DFT results

Si, substitutional Au dopant complexed with C in an interstitial position, charge -2, spin 1/2, about Cs symmetry, nucleus: Si with 1 C at 1.86 Å, 3 Si at 2.30 to 2.49 Å and 1 Au at 2.42 Å, 1.86 Å from the atom with the most spin; HSE06 (remark: the isotropic part lacks core polarization); principal ²⁹Si hyperfine value (smallest in size): 31.6 MHz; principal ²⁹Si hyperfine value (middle in size): 33.7 MHz; principal ²⁹Si hyperfine value (largest in size): 33.9 MHz